Calculated properties

rev-vdW-DF2 gives cyclo[C(CH2CH3)(Si)CHCHCHCH] on Ru/Si-terminated RuSi(110) in the CsCl structure type a shortest bond from adsorbate Si to surface Ru of 2.39 Å, a shortest bond from adsorbate Si to surface Si of 2.44 Å, a shortest bond from adsorbate C to surface Ru of 2.27 Å, a longest C-C bond length within the adsorbate of 1.56 Å and a C-Si bond length within the adsorbate of 1.98 Å.
vdW-DF2 predicts that SiCl2 adsorbed on Ru(0001), with a quarter layer of O in hcp hollows (2×2) (coverage 0.99 per nm², intact) (remark: a bond of the surface opens) has a shortest bond from adsorbate Si to surface Ru of 2.40 Å.